a-In–Ga–Zn–O with cation ratio In:Ga:Zn = 1:2:1, In atom (with a share of the trapped electrons; neighbours O at 2.23, 2.24 and 2.33 Å; nearest metal Zn at 3.00 Å; 2.3 Å from the defect) at an O vacancy holding one H (charge -1; as H on metal; the missing O was bonded to 3 In and 1 Ga; nearest metals Ga at 2.3 Å, In at 2.3 Å, In at 2.4 Å, In at 2.5 Å and Zn at 3.1 Å)
functional: r²SCAN
remark: a learned potential made the glass; it may ionize in a larger cell; metals trap two of the electrons, and in HSE06 such forms are almost never as stable as charge +1; includes a lasting rearrangement of the glass
gain of s electrons in the atom's sphere (relative to the same atom without the defect): 0.35

the reaction AlI2* → AlI* + I* on Al/Ni-terminated NiAl(110)
functional: rev-vdW-DF2
remark: this method missed its lab check
activation barrier from the adsorbed reactant: 0.09 eV

Al3Sc (Pm-3m, #221), Cu atom occupying a Sc lattice site
functional: RPBE
remark: not checked against measurements
formation energy relative to that of Cu's most stable site (extreme Al-rich limit, where a native defect costs no energy): 0.07 eV
formation energy relative to that of Cu's most stable site (extreme Sc-rich limit, where a native defect costs no energy): 3.04 eV
formation energy relative to that of Cu's most stable site (chemical potentials midway between their two extremes): 1.56 eV

polycrystalline MnP-type NiSi interconnect line with no liner, aspect ratio 2, 295 K, diffuse walls, grain length = line width
functional: r²SCAN + a Boltzmann-Landauer line model
remark: not checked against measurements; some of the line model's inputs missed their lab checks; the grain boundaries' resistance may not be converged; the grain boundaries' resistance may depend on the cell
total resistivity (8 nm wide trench): 47.6 μΩ cm
total resistivity (10 nm wide trench): 39.8 μΩ cm
total resistivity (15 nm wide trench): 29.5 μΩ cm
total resistivity (20 nm wide trench): 24.3 μΩ cm
total resistivity (50 nm wide trench): 15.1 μΩ cm

first transition state in the aqueous cleavage of the Si-Si bond of Si(SiH3)(OH)F-SiH3 (a cluster model of silicon) by HF2⁻, 3 further explicit waters, etchant at 1 mol/L, associative path; at this point: Si-F forms and H transfer
functional: ωB97M-V/SMD//B3LYP-D4
Si-Si Wiberg bond order (bond to the leaving group): 0.93
intrinsic atomic orbital charge on the central Si: 1.14 e
intrinsic atomic orbital charge on the leaving Si: 0.32 e
Si-F Wiberg bond order (forming bond): 0.17

non-crystalline In-Zn oxide of metal composition In:Zn = 1:5, O atom (bonded to 1 In and 3 Zn; 3.16 Å from the defect) at interstitial H (charge -1; as H on metal; nearest metals Zn at 1.7 Å, Zn at 1.9 Å, In at 2.5 Å, Zn at 2.6 Å and Zn at 2.7 Å)
functional: HSE06 on r²SCAN geometries
remark: such values missed their lab check; a learned potential made the glass; usually not the lowest form at this charge
quadrupole coupling C_Q of ¹⁷O: 2.04 MHz

amorphous In-Ga-Zn oxide (In:Ga:Zn = 1:1:2), In atom (bonded to 6 O at 2.12 to 2.24 Å), defect-free, quenched sample 5
functional: r²SCAN with semicore states
remark: such values missed their lab check, which had only other elements; a learned potential made the glass
quadrupole coupling C_Q of ¹¹⁵In: 154 MHz

a bilayer of WSSe (Se-W-S from the bottom) on WSe2 in AbA AcA stacking, sites lettered from the bottom, anions in capitals, strained to a common lattice
functional: rev-vdW-DF2
remark: not checked against measurements; sensitive to the choice of valence shells
energy relative to AbA BaB stacking: 72.97 meV per unit cell
interlayer spacing between the facing atomic planes: 3.764 Å

Ca2Cu6P5 (I4/mmm), r2SCAN structure
functional: LAK
ballistic conductance per area (across the (001) plane): 0.152 ×10¹⁵ S/m²
ballistic conductance per area (across the (100) plane): 0.246 ×10¹⁵ S/m²
ballistic conductance per area (across the (110) plane): 0.241 ×10¹⁵ S/m²
ballistic conductance per area (across the (101) plane): 0.245 ×10¹⁵ S/m²
ballistic conductance per area (across the (111) plane): 0.240 ×10¹⁵ S/m²

NiSi2 (Fm-3m, #225), freestanding [100]-oriented nanowire, 1.05 nm in diameter,, 36-atom Ni12Si24 repeat unit, axial transport at 300 K
functional: r²SCAN
remark: not checked against measurements
ballistic conductance: 4.89 G₀
ballistic conductance per cross-sectional area: 0.436 ×10¹⁵ S/m²
ratio to the bulk's ballistic conductance per area: 0.835
ratio to the bulk's conductivity (at the same constant relaxation time): 0.552

vacant O site with 2 additional H near the a-SiO2/a-InGaZnO4 interface (model #2), depth in a-SiO2 = 5.7 Å, relative to interface 1
functional: TASK
remark: one site in one model; the passivant doesn't stay bonded at the defect; includes a wider rearrangement of the stack; its depth differs with its charge; the same calculation in HSE06 missed its lab check
transition level above valence band of amorphous InGaZnO4 (+4/0): 0.68 eV

the reactant complex of the gas-phase ligand exchange WH2Cp2 + Al(CH3)2Cl → WHCp2Cl + AlH(CH3)2, singlet
functional: ωB97X-D3(BJ)
Al-H distance (bond that the reaction forms): 1.93 Å
Al-H Mayer bond order (bond that the reaction forms): 0.17

clean TiN(100), reaction RuCp2 → C10H9Ru* + H* (by C-H scission, with the H going to the surface's N; RuCp2 = bis(cyclopentadienyl)ruthenium) at a full inhibitor layer of pyridine (bound by pyridine → C5H4N* + ½ H2; 4.5 per nm²), less one molecule per cell,, surface cell area 1.78 nm², p = 10 Pa
functional: transition-state theory on optB88-vdW//r²SCAN+rVV10
remark: not checked against measurements; a higher saddle may lie on the way; an unconfirmed saddle; other bonds change too; the inhibitors move aside, over an unknown barrier; the product can fall back, so it assumes a further step that takes 1 s; with estimated vibrations
log10 of the net rate per site in s⁻¹, ignoring competing reactions (150 °C): -27.2
log10 of the net rate per site in s⁻¹, ignoring competing reactions (250 °C): -24.3
log10 of the net rate per site in s⁻¹, ignoring competing reactions (350 °C): -22.3

AlN in non-crystalline form, reaction Al-N + HF → Al-F + H-N of one molecule with one Al-N bond, at one 2.04 Å bond picked for a low transition state, with the attacked Al bonded to 4 N, and the leaving N to 4 Al at angles of 87°, 114° and 116° to the bond, in the product
functional: r²SCAN+rVV10
remark: a learned potential made the glass; the molecule falls apart with no barrier
distance from the attacked Al to the leaving N: 2.88 Å
distance from the attacked Al to the molecule's F: 1.77 Å
distance from the molecule's F to the transferred H: 2.11 Å
distance from the leaving N to the transferred H: 1.02 Å

the reaction H2* + I* → HI* + H* on Si-terminated hexagonal MoSi2(10-11)
functional: RPBE//rev-vdW-DF2
remark: the surface itself rearranges; DFT didn't follow the whole path
activation barrier from the separately adsorbed reactants: 1.30 eV

gaseous Al(dmae)3, dmae: 2-dimethylaminoethoxo
functional: PBE0-D3(BJ)
shortest Al-O distance (centre to ligand): 1.744 Å
longest Al-O distance (centre to ligand): 1.772 Å
shortest Al-N distance (centre to ligand): 2.103 Å
longest Al-N distance (centre to ligand): 4.210 Å
intrinsic atomic orbital charge on the central Al: 1.25 e
Bader charge on the central Al: 2.54 e

gas-phase proton-transfer reaction SiH2Cl2 + (CH3)2NNH2 → SiH2ClNHN(CH3)2 + HCl
functional: ωB97M-V//ωB97X-D3(BJ)
reaction enthalpy at 298 K: 21.2 kJ/mol
Gibbs energy of reaction at 100 °C and 1 bar: 30.0 kJ/mol
Gibbs energy of reaction at 200 °C and 1 bar: 32.7 kJ/mol
Gibbs energy of reaction at 300 °C and 1 bar: 35.3 kJ/mol
Gibbs energy of reaction at 400 °C and 1 bar: 37.9 kJ/mol

Hf(MeCp)2Me(OMe) adsorbed on hydroxylated monoclinic ZrO2(-111), with 4.5 bridging OH per nm², coverage 0.75 per nm², intact
functional: ωB97M-V//r²SCAN+rVV10
remark: not checked against measurements
adsorption energy (negative if bound): -1.86 eV

SiC (F-43m, #216), slip by 1/2[1-10] on the (111) plane, slip between the widely spaced atomic planes (shuffle)
functional: r²SCAN
slip vector length: 3.080 Å

CaCu5-type LaCu5 (P6/mmm, #191)
functional: GGA-PBEsol
remark: not checked against measurements
squared Drude plasma energy (along a): 16.5 eV²
squared Drude plasma energy (along c): 41.7 eV²

second transition state in the aqueous oxidation of the Si-Si bond of SiH2(OH)-SiH2F (a cluster model of silicon) by H2O2, 3 further explicit waters, etchant at 1 mol/L, multistep oxidation; at this point: Si-O forms, Si-Si breaks, O-O breaks and 2 H transfers
functional: ωB97M-V/SMD//B3LYP-D4
Si-Si Wiberg bond order (bond to the leaving group): 0.71
intrinsic atomic orbital charge on the central Si: 0.74 e
intrinsic atomic orbital charge on the leaving Si: 1.07 e
Si-O Wiberg bond order (forming bond): 0.14

surface reaction SiF2I* → SiFI* + F* on the Si-terminated IrSi(011) surface (axes b < a < c)
functional: rev-vdW-DF2
remark: this method missed its lab check
activation barrier from the adsorbed reactant: 0.42 eV

amorphous HfO2 with 6.7 OH per nm², Hf(NO3)4 adsorbed, 1.19 nm² cell
functional: HSE06-D3(BJ)//r²SCAN+rVV10
remark: not checked against measurements; a lower, reacted state exists; one patch of a glass that a learned potential made
molecular adsorption energy (negative if bound): -2.46 eV

gas-phase dissociative ionization e⁻ + MoCp(OMe)2 → MoCp(OMe) + OCH3⁺ (rearranged) + 2 e⁻
functional: ωB97M-V//ωB97X-D3(BJ)
remark: not checked against measurements
thermochemical threshold energy at 0 K: 10.44 eV